PET-OMAD-S (machine-learned potential) run on ZnRh2Mo in #123 finished: elastic stiffness coefficient c44 = 138.2 GPa, ν (Hill average) = 0.288, polycrystalline longitudinal sound velocity = 5.709 km s⁻¹, polycrystalline shear wave velocity = 3.117 km s⁻¹, elastic Debye temperature θD = 432.1 K
MACE-MPA-0 (machine-learned potential) run on NiIrMo2Ge2 in #115 (remark: doubtful: the cell is unstable against strain in DFT) finished: elastic stiffness coefficient c44 = 39.36 GPa, ν (Hill average) = 0.436
PET-OMAD-S (machine-learned potential) run on InSbSe2 in #166 finished: elastic stiffness coefficient c44 = 33.28 GPa, ν (Hill average) = 0.334, polycrystalline longitudinal sound velocity = 3.407 km s⁻¹, polycrystalline shear wave velocity = 1.702 km s⁻¹, elastic Debye temperature θD = 191.4 K
SevenNet-l3i5 (machine-learned potential) run on Al4AgCo2Ir in #166 finished: elastic stiffness coefficient c44 = 39.09 GPa, ν (Hill average) = 0.377, polycrystalline longitudinal sound velocity = 5.126 km s⁻¹, polycrystalline shear wave velocity = 2.280 km s⁻¹, elastic Debye temperature θD = 323.4 K
MACE-MPA-0 (machine-learned potential) run on Al3IrFe2 in #123 finished: elastic stiffness coefficient c44 = 128.7 GPa, ν (Hill average) = 0.235, polycrystalline longitudinal sound velocity = 5.937 km s⁻¹, polycrystalline shear wave velocity = 3.494 km s⁻¹, elastic Debye temperature θD = 498.1 K
PET-OMAD-S (machine-learned potential) run on Cu3Ti in #194 finished: elastic stiffness coefficient c44 = 60.82 GPa, ν (Hill average) = 0.364, polycrystalline longitudinal sound velocity = 5.070 km s⁻¹, polycrystalline shear wave velocity = 2.343 km s⁻¹, elastic Debye temperature θD = 337.6 K
MACE-MPA-0 (machine-learned potential) run on CoMo4Ta5 in #123 finished: elastic stiffness coefficient c44 = 50.54 GPa, ν (Hill average) = 0.358, polycrystalline longitudinal sound velocity = 5.075 km s⁻¹, polycrystalline shear wave velocity = 2.387 km s⁻¹, elastic Debye temperature θD = 314.9 K
SevenNet-l3i5 (machine-learned potential) run on Ag4Pd2Ba in #139 finished: elastic stiffness coefficient c44 = 21.64 GPa, ν (Hill average) = 0.368
MACE-MPA-0 (machine-learned potential) run on Fe3Co2 in I4/mmm finished: elastic stiffness coefficient c44 = 143.0 GPa, ν (Hill average) = 0.286, polycrystalline longitudinal sound velocity = 6.618 km s⁻¹, polycrystalline shear wave velocity = 3.620 km s⁻¹, elastic Debye temperature θD = 529.2 K
PET-MAD-S 1.6 (machine-learned potential) run on ScY4La4 in #139 finished: elastic stiffness coefficient c44 = 18.81 GPa, ν (Hill average) = 0.354, polycrystalline longitudinal sound velocity = 2.999 km s⁻¹, polycrystalline shear wave velocity = 1.425 km s⁻¹, elastic Debye temperature θD = 147.2 K
MACE-MPA-0 (machine-learned potential) run on V2Fe3Si in P63/mmc finished: elastic stiffness coefficient c44 = 52.37 GPa, ν (Hill average) = 0.317, polycrystalline longitudinal sound velocity = 6.566 km s⁻¹, polycrystalline shear wave velocity = 3.401 km s⁻¹, elastic Debye temperature θD = 496.6 K
SevenNet-0 (machine-learned potential) run on Al2La2Se in #166 finished: elastic stiffness coefficient c44 = 32.13 GPa, ν (Hill average) = 0.334, polycrystalline longitudinal sound velocity = 4.549 km s⁻¹, polycrystalline shear wave velocity = 2.269 km s⁻¹, elastic Debye temperature θD = 252.3 K
PET-OMAD-S (machine-learned potential) run on ZnAg2Sc in #99 finished: elastic stiffness coefficient c44 = 54.86 GPa, ν (Hill average) = 0.350
DFT-PBEsol run on Ag2Pd5Sc in #139 finished: elastic stiffness coefficient c44 = 87.39 GPa, ν (Hill average) = 0.336, polycrystalline longitudinal sound velocity = 4.754 km s⁻¹, polycrystalline shear wave velocity = 2.363 km s⁻¹, elastic Debye temperature θD = 317.0 K
PET-OMat-S (machine-learned potential) run on AuPt2Fe in #123 finished: elastic stiffness coefficient c44 = 57.58 GPa, ν (Hill average) = 0.358, polycrystalline longitudinal sound velocity = 3.683 km s⁻¹, polycrystalline shear wave velocity = 1.730 km s⁻¹, elastic Debye temperature θD = 233.2 K
MACE-MPA-0 (machine-learned potential) run on AlGaB2N4 in #156 finished: elastic stiffness coefficient c44 = 91.43 GPa, ν (Hill average) = 0.277, Vickers hardness (empirical model) = 19.50 GPa
PET-OMat-S (machine-learned potential) run on Nb2RhCo in P4/mmm finished: elastic stiffness coefficient c44 = 79.39 GPa, ν (Hill average) = 0.384, polycrystalline longitudinal sound velocity = 5.259 km s⁻¹, polycrystalline shear wave velocity = 2.285 km s⁻¹, elastic Debye temperature θD = 310.8 K
PET-OMat-S (machine-learned potential) run on Ni2CoW in #139 finished: elastic stiffness coefficient c44 = 149.6 GPa, ν (Hill average) = 0.301, polycrystalline longitudinal sound velocity = 5.555 km s⁻¹, polycrystalline shear wave velocity = 2.964 km s⁻¹, elastic Debye temperature θD = 433.2 K
PET-OMat-S (machine-learned potential) run on Ga2Ni2Ba in #139 finished: elastic stiffness coefficient c44 = 32.32 GPa, ν (Hill average) = 0.321, polycrystalline longitudinal sound velocity = 3.267 km s⁻¹, polycrystalline shear wave velocity = 1.676 km s⁻¹, elastic Debye temperature θD = 207.1 K
PET-OMAD-S (machine-learned potential) run on Cu3Ag2 in #123 finished: elastic stiffness coefficient c44 = 70.44 GPa, ν (Hill average) = 0.372, polycrystalline longitudinal sound velocity = 4.280 km s⁻¹, polycrystalline shear wave velocity = 1.931 km s⁻¹, elastic Debye temperature θD = 272.4 K
PET-MAD-S 1.6 (machine-learned potential) run on Ba2SrAg in R3m finished: elastic stiffness coefficient c44 = 5.42 GPa, ν (Hill average) = 0.290, polycrystalline longitudinal sound velocity = 2.199 km s⁻¹, polycrystalline shear wave velocity = 1.196 km s⁻¹, elastic Debye temperature θD = 106.3 K
SevenNet-l3i5 (machine-learned potential) run on AlCr2Ti2C3 in #194 finished: elastic stiffness coefficient c44 = 71.87 GPa, ν (Hill average) = 0.295
PET-OMat-S (machine-learned potential) run on PdMnNb2 in #123 finished: elastic stiffness coefficient c44 = 21.41 GPa, ν (Hill average) = 0.416, polycrystalline longitudinal sound velocity = 4.975 km s⁻¹, polycrystalline shear wave velocity = 1.885 km s⁻¹, elastic Debye temperature θD = 254.4 K
DFT-PBEsol run on Ga2Zn2Y in #139 finished: elastic stiffness coefficient c44 = 50.99 GPa, ν (Hill average) = 0.287